First-principles data

compound, space group, case, functional, remark, result
monoclinic Ga2O3, -, "iron-carbon pair (Fe_Ga–C_O), charge +1, spin 2, on the Ga site with 6 O at a mean 2.00 Å and the O site with 3 Ga at a mean 1.87 Å, about Cs symmetry, nucleus: O with 3 Ga at 1.87 to 2.09 Å and 1 Fe at 2.01 Å, 2.01 Å from the atom with the most spin", r²SCAN on HSE06 geometries, may be spin-contaminated, oxygen-17 quadrupole coupling constant (QCC) -2.35 MHz; ∫(ρ↑ − ρ↓) dV over the atom's Voronoi cell 0.095 electrons
quartz (SiO2), P3_221, "lithium-boron pair (Li_i–B_Si), charge +1, spin 1/2, about C1 symmetry, nucleus: O with 2 Si at 1.60 to 1.63 Å, 2.51 Å from the atom with the most spin", r²SCAN on HSE06 geometries, -, oxygen-17 quadrupole coupling constant (QCC) -4.74 MHz; ∫(ρ↑ − ρ↓) dV over the atom's Voronoi cell 0.090 electrons
monoclinic ZrO2, -, "osmium at the zirconium position (Os_Zr), charge +2, spin 1, about C1 symmetry, nucleus: O with 1 Os at 2.01 Å and 3 Zr at 2.21 to 2.35 Å, 2.01 Å from the atom with the most spin", r²SCAN on HSE06 geometries, -, oxygen-17 quadrupole coupling constant (QCC) -5.67 MHz; ∫(ρ↑ − ρ↓) dV over the atom's Voronoi cell 0.078 electrons
ferroelectric orthorhombic HfO2, -, "vacancy-scandium pair (V_O–Sc_Hf), charge +2, spin 1/2, on the O site with 3 Hf at a mean 2.10 Å, about C1 symmetry, nucleus: O with 2 Hf at 2.06 to 2.18 Å and 1 Sc at 2.09 Å, 2.73 Å from the atom with the most spin", DD-PBE0 on HSE06 geometries, "the electron may be partly the host's own; the sign means little, as η is near 1", oxygen-17 quadrupole coupling constant (QCC) -1.13 MHz
A-La2O3, -, "germanium at the lanthanum position (Ge_La), charge -2, spin 1/2, about C1 symmetry, nucleus: O with 3 La at 2.24 to 2.33 Å, 2.66 Å from the atom with the most spin", r²SCAN on HSE06 geometries, this charge is never the stable one, oxygen-17 quadrupole coupling constant (QCC) -1.37 MHz; ∫(ρ↑ − ρ↓) dV over the atom's Voronoi cell 0.049 electrons
alpha-Al2O3, -, "oxygen-chlorine pair (O_i–Cl_O), charge 0, spin 1/2, about C1 symmetry, nucleus: O with 3 Al at 1.84 to 1.95 Å and 1 O at 1.86 Å, part of the defect and with the most spin", r²SCAN on HSE06 geometries, this charge is never the stable one, oxygen-17 quadrupole coupling constant (QCC) -5.85 MHz; ∫(ρ↑ − ρ↓) dV over the atom's Voronoi cell 0.473 electrons
ordered Hf0.5Zr0.5O2, Pc, "lanthanum-carbon pair (La_Hf–C_O), polar orthorhombic phase, Hf and Zr in alternate (001) planes, charge 0, spin 1/2, on the O site with 2 Hf and 2 Zr at a mean 2.19 Å, about C1 symmetry, nucleus: O with 1 C at 1.40 Å, 1 Hf at 2.30 Å and 2 Zr at 2.30 Å, 1.4 Å from the atom with the most spin", r²SCAN on HSE06 geometries, this charge is never the stable one, oxygen-17 quadrupole coupling constant (QCC) -6.99 MHz; ∫(ρ↑ − ρ↓) dV over the atom's Voronoi cell 0.130 electrons
hafnon (HfSiO4), -, "germanium at the hafnium position (Ge_Hf), charge +1, spin 1/2, about C1 symmetry, nucleus: O with 1 Si at 1.64 Å and 2 Hf at 2.15 to 2.24 Å, 2.53 Å from the atom with the most spin", r²SCAN on HSE06 geometries, -, oxygen-17 quadrupole coupling constant (QCC) 2.03 MHz; ∫(ρ↑ − ρ↓) dV over the atom's Voronoi cell 0.127 electrons